First-principles data

Calculations on trigonal Na3TaSb2O9 (space group P-3m1, #164) with SevenNet-l3i5 (machine-learned potential) (remark: doubtful: the cell and its end members may not have kept one structure) yield an alloy formation enthalpy from the Pm-3m parent compounds NaTaO3 and NaSbO3 of -26.69 meV atom⁻¹.

With DFT (PBE), we obtain for Na3Ta2SbO9 (space group P-3m1) (remark: doubtful: it includes the strain energy of another functional's geometry) an alloy formation enthalpy from the Pm-3m parent compounds NaTaO3 and NaSbO3 of -36.69 meV atom⁻¹.